Calculated properties

Q: What does rev-vdW-DF2 give for PdSBr in C2/m?
A: The cell volume per atom is 23 A^3/atom.